DFT results

According to r2SCAN+rVV10, the etch step (*Ge)(*GeH)2Ge(OH) + H2O(g) + NH3(g) → (*GeH)2Ge(OH)2 + *GeH + NH3(g) (H2O breaking the Ge-Ge back bond, with NH3 as the proton's relay) on Ge(110) with a single hydrogen atom chemisorbed on each first-layer germanium atom (1.36 nm² cell) (remark: the saddle covers only a later part of the step) has a lower bound on the transition state's imaginary frequency of 836 cm-1.